formula; symmetry; system; theory; remark; result
monoclinic hafnium oxide; -; Mg substitutional on Hf next to a Ti substitutional on Hf, spin state with total moment 0 μB for defect charge -2 and 1 μB for defect charge -3; DD-r²SCAN + one-dimensional multiphonon theory with HSE06 coupling; "the pair isn't bound at some charges; such values missed their lab check badly, and real capture can be far faster"; electron capture cross-section σ_n at 300 K via direct multiphonon emission, defect charge q = -2 before capture 1.8e-20 cm²
beta-gallium oxide; C2/m, No. 12; P substitutional on O, O sublattice position coordinated by 4 Ga atoms, mean separation 2.01 Å, total spin magnetization 1 μB (charge state +4), 0 μB (charge state +3); HSE06 + one-dimensional multiphonon theory; "it has rearranged away from the named sites; one charge is never the lowest (negative U); the same atoms are lower as another defect; an unsure charge correction; one vibration describes it poorly; other routes probably dominate; such values missed their lab check badly, and real capture can be far faster"; "electron capture cross-section σ_n at 300 K via direct multiphonon emission, defect charge q = +4 before capture 2.9e-17 cm²; electron capture cross-section σ_n at 150 K via direct multiphonon emission, defect charge q = +4 before capture 3.2e-17 cm²; electron capture cross-section σ_n at 450 K via direct multiphonon emission, defect charge q = +4 before capture 3.7e-17 cm²; electron trapping coefficient at 300 K via direct multiphonon emission, trap charge state +4 prior to capture 6.4e-10 cm³/s; apparent activation energy for thermally activated electron capture, from σ_n(T) near 300 K, capture at charge +4 0.01 eV"
bixbyite indium oxide; Ia-3, No. 206; Sn substitutional on In next to an In-site vacancy, In sites: CN = 6 to O, d_avg = 2.18 Å, and CN = 6 to O, d_avg = 2.19 Å, M = 2 μB (q = +2), 1 μB (q = +1); r²SCAN + one-dimensional multiphonon theory with HSE06 coupling; "one charge would lose its carrier to a band; from an extrapolated curve; other routes probably dominate; depends on where the coupling is taken; such values missed their lab check badly, and real capture can be far faster"; electron capture cross-section σ_n at 300 K via direct multiphonon emission, defect charge q = +2 before capture 6e-18 cm²
4H-silicon carbide; P63mc, No. 186; As substitutional on Si next to a vanadium substitutional on Si, Si(h) and Si(k) sites, total magnetization 0 μ_B (q = +2) and 1 μ_B (q = +1); r²SCAN + one-dimensional multiphonon theory with HSE06 coupling; "the pair isn't bound at some charges; other routes probably dominate; such values missed their lab check badly, and real capture can be far faster"; direct nonradiative multiphonon hole capture cross section at T = 300 K, initial charge state +1 2.4e-20 cm²
alpha-alumina; -; C substitutional on O next to a H interstitial, spin state with total moment 1 μB for defect charge +2 and 0 μB for defect charge +1, metastable form of the defect at charge +2; r²SCAN + one-dimensional multiphonon theory with HSE06 coupling; "one charge is never the lowest (negative U); such values missed their lab check badly, and real capture can be far faster"; direct nonradiative multiphonon hole capture cross section at T = 300 K, initial charge state +1 1.3e-18 cm²
diamond cubic Si; Fd-3m; As on Si's site next to interstitial N, net spin 0 μB at charge +2 and 1 μB at charge +1; DD-r²SCAN + one-dimensional multiphonon theory with HSE06 coupling; "one charge is never the lowest (negative U); the pair isn't bound at some charges; such values missed their lab check badly, and real capture can be far faster"; direct nonradiative multiphonon hole capture cross section at T = 300 K, initial charge state +1 8.7e-17 cm²
rutile TiO2; P42/mnm; Hg on Ti's site, net spin 1 μB at charge +1 and 0 μB at charge 0; DD-r²SCAN + one-dimensional multiphonon theory with HSE06 coupling; "one charge is never the lowest (negative U); depends on the cell's size; the host also self-traps holes; from an extrapolated curve; other routes probably dominate; such values missed their lab check badly, and real capture can be far faster"; direct nonradiative multiphonon hole capture cross section at T = 300 K, initial charge state 0 2.4e-18 cm²
InGaZnO4; P2/m; W on In's site next to a vacancy of Ga, with its cations ordered, on the In site with 6 O neighbours at a mean 2.19 Å, net spin 1 μB at charge +1 and 0 μB at charge 0, in a metastable form at charge +1; DD-r²SCAN + one-dimensional multiphonon theory with HSE06 coupling; "the same atoms are lower as another defect; other routes probably dominate; such values missed their lab check badly, and real capture can be far faster"; electron capture cross-section σ_n at 300 K via direct multiphonon emission, defect charge q = +1 before capture 1.8e-18 cm²